1. intermediate in the aqueous cleavage of the Si-H bond of SiH(GeH3)(OH)-H (a cluster model of SiGe) by HF, 3 further explicit waters, etchant at 1 mol/L, associative path; at this point: adduct: B3LYP-D4/C-PCM r(Si–H_leaving) 1.487 Å, Si–F bond distance (new bond) 1.869 Å, entering group–reaction centre–leaving group bond angle 89 degrees
2. Ni at the Σ3 (111)[1-10] symmetric tilt grain boundary (coherent twin) in fcc Rh, substituting for Rh, 5.33 solute atoms per nm²: DFT (LDA) (remark: the functionals differ on the solute's moment) nickel solute magnetic moment 0.00 μB
3. a-InGaZnO₄ (6.9 OH/nm²), band of the symmetric Si-C stretch of CH3 bonded to Si (one mode per cell) at the reacting site before the step O-H* + O-SiMe2(NMe2)* → (O)2SiMe2* + HNMe2 (earlier: SiMe2(NMe2)2 binds at O-H and loses NMe2 as HNMe2), A_cell = 1.2 nm²: DFT-PBEsol (remark: not checked against measurements; one small patch, and a learned potential made the glass; rough, from few k-points) infrared intensity per cell, sum of the two in-plane polarizations 53 km/mol
4. gas-phase conversion of BBr₃ to BBr₂OCH(CH₃)₂ via protonolysis by CH₃CH(CH₃)OH with release of HBr: ωB97X-D3(BJ) length of the reacting B–Br bond in the first reactant 1.89 Å, first-reactant Mayer bond order for the B–Br bond that undergoes reaction 1.38, atomic charge of B in the first reactant from Hirshfeld population analysis 0.09 e, internuclear distance of the reacting H–O bond in the second reactant 0.96 Å, H-O Mayer BO (reacting bond, reactant 2) 0.98
5. the product complex of the gas-phase ligand exchange SnCl2 + Ga(CH3)3 → Sn(CH3)Cl + Ga(CH3)2Cl, singlet: PBE0-D3(BJ)//ωB97X-D3(BJ) (remark: not checked against measurements) enthalpy relative to the separated reactants at 298 K -107.6 kJ mol⁻¹
6. α-Al₂O₃ (R3̄c), Co-on-Al substitution, total magnetization (μB): 3 for q = -1, 2 for q = -2: DD-r2SCAN (remark: such values missed their lab check) 0 K emission peak width (FWHM) for capture of a VBM hole by the -2 charge state 0.75 eV
7. the aqueous cleavage of the Si-Si bond of SiF3-SiH2F (a cluster model of silicon) by HF2⁻, 3 further explicit waters, etchant at 1 mol/L, associative path: ωB97M-V/C-PCM//B3LYP-D4 (remark: this method missed its lab check) G_rel of the 3rd intermediate (adduct, T = 25 °C, zero at isolated reactants) -14.1 kJ mol⁻¹, Gibbs energy of the fourth transition state relative to the separated reactants (Si-Si breaks and H transfer, 25 °C) 35.3 kJ/mol, Gibbs free energy of the product complex relative to the separated reactants at 25 °C -177.9 kJ mol⁻¹
8. WSi2 (I4/mmm), Cd migration by the vacancy mechanism, on Si's site, paired with a vacancy of Si, rich limits set by the pure elements or spontaneous vacancies, ignoring other compounds: RPBE on r2SCAN geometries (remark: the same calculation in r2SCAN missed its lab check; may not be converged with the cell's size; diffusion in real samples may be far faster) activation energy of diffusion with equilibrium vacancies, W-rich 2.12 eV, activation energy of diffusion with equilibrium vacancies, Si-rich 2.58 eV
9. amorphous indium gallium zinc oxide with an atomic ratio of In:Ga:Zn = 1:1:2, In atom (bonded to 4 O; 3.74 Å from the defect) at an O vacancy holding one H (charge +1; as H on metal; the missing O was bonded to 2 Ga and 1 Zn; nearest metals Ga at 1.8 Å, Zn at 2.2 Å, Ga at 2.9 Å, Zn at 3.1 Å and Zn at 3.2 Å): DFT-r2SCAN (remark: such values missed their lab check, which had only other elements; a learned potential made the glass; includes a lasting rearrangement of the glass; the sign means little, as η is near 1) indium-115 quadrupolar coupling C_Q 266 MHz, asymmetry ηQ of the quadrupole coupling tensor 0.96
10. amorphous In-Zn-O with In:Zn = 2:1, O atom (neighbours In at 2.11 Å (which has 5 O), In at 2.13 Å (5 O), In at 2.14 Å (5 O), Zn at 2.29 Å (3 O); 3.41 Å from the defect) at an O vacancy holding one H (charge -1; as H on metal; the missing O was bonded to 4 In; nearest metals In at 1.7 Å, In at 2.4 Å, In at 2.5 Å, In at 2.5 Å and Zn at 2.8 Å): HSE06 ΔSCF on r2SCAN geometries (remark: not checked against measurements; a learned potential made the glass; it may ionize in a larger cell; metals trap two of the electrons, and in HSE06 such forms are almost never as stable as charge +1; includes a lasting rearrangement of the glass; without the cell's charged background, about 0.2 eV higher per unit of positive charge) O 1s XPS binding energy shift vs. the mean over O atoms in the defect-free film 0.21 eV
11. β-Si3N4(0001) with 6.0 NH2 and 6.0 NH per nm², reaction N-AlMeCl* + N2H4 → N-AlCl(NHNH2)* + CH4 (co-reactant's ligand exchange; following N-H* + AlMe2Cl → N-AlMeCl* + CH4; the grafted Al is bonded to one N and two NH2 of the surface), 1.50 nm² cell: transition-state theory on RPBE//r2SCAN+rVV10 (remark: r2SCAN+rVV10 missed its lab check on barriers) log10 of the pseudo-first-order rate constant (s⁻¹) for reaction of a free site with the gas at 1 Torr and 100 °C -17.8, log10 of the pseudo-first-order rate constant (s⁻¹) for reaction of a free site with the gas at 1 Torr and 200 °C -13.8, log10 of the pseudo-first-order rate constant (s⁻¹) for reaction of a free site with the gas at 1 Torr and 300 °C -11.1, log10 of the pseudo-first-order rate constant (s⁻¹) for reaction of a free site with the gas at 1 Torr and 400 °C -9.2
12. Mn substituting for Si at the (113) twin boundary in C54 TiSi₂, solute coverage 1.4 nm⁻², axes a < b < c: DFT-r2SCAN (remark: the solute changed the boundary's structure) nearest-neighbour Mn–Si spacing (minimum) 2.27 Å, nearest-neighbour Mn–Ti spacing (minimum) 2.46 Å, Bader charge qB of the Mn impurity -0.52 e, grain boundary expansion relative to the clean boundary, measured along the boundary normal -0.06 Å
13. gaseous MgCl(OiPr), name: chloro(isopropoxo)magnesium: G0W0@ωB97X-D3(BJ)//ωB97X-D3(BJ) vertical ionization energy from occupied level 1 (counted from the HOMO, degenerate levels as one) 10.0 eV
14. amorphous Ga-Zn-O with Ga:Zn = 1:5, O atom (bonded to 1 Ga and 3 Zn; 3.22 Å from the defect) at an O vacancy holding one H (charge +1; as H on metal; the missing O was bonded to 4 Zn; nearest metals Zn at 1.9 Å, Zn at 2.0 Å, Zn at 2.0 Å, Zn at 2.4 Å and Zn at 3.1 Å): HSE06 on r2SCAN geometries (remark: such values missed their lab check; a learned potential made the glass) ¹⁷O QCC (C_Q) 3.40 MHz
15. amorphous CaMgSi2O6, reaction Ca-O + NH3 → Ca-NH2 + H-O of one molecule with one Ca-O bond, at one 2.31 Å bond picked for a low transition state and for a low product, with the attacked Ca bonded to 6 O, and the leaving O to 1 Si and 2 Ca at angles of 108° and 132° to the bond: r2SCAN+rVV10 (remark: barely checked against measurements; a learned potential made the glass; other bonds change too; probably about 0.2 eV too low, to judge by coupled cluster on molecules; the search is unsure in glasses with a metal; includes the molecule's move from another atom, where it may react more easily; the attacked bond doesn't fully break) barrier height from the molecule's lowest-energy configuration adjacent to the bond 1.09 eV
16. amorphous indium gallium zinc oxide with an atomic ratio of In:Ga:Zn = 5:1:3, H atom (of a hydroxyl; nearest O at 1.102 and 1.32 Å; its O has Ga at 1.91 Å (which has 5 O), Zn at 2.00 Å (4 O), Zn at 2.10 Å (5 O)) at interstitial H (charge -1; as a hydroxyl; nearest metals Ga at 2.3 Å, Zn at 2.4 Å, In at 2.7 Å, Zn at 2.8 Å and In at 2.9 Å): LAK on r2SCAN geometries (remark: such values missed their lab check, which had only other elements; a learned potential made the glass; it may ionize in a larger cell; metals trap two of the electrons, and in HSE06 such forms are almost never as stable as charge +1; includes a lasting rearrangement of the glass) ²H NMR quadrupolar coupling parameter C_Q 0.052 MHz, asymmetry ηQ of the quadrupole coupling tensor 0.24